Simulation summary

orthorhombic HfNiZn2 (#63) was studied in DFT (r2SCAN), where its interband ε2 (3 eV) equals 14 and its interband ε2 (5 eV) equals 7.1.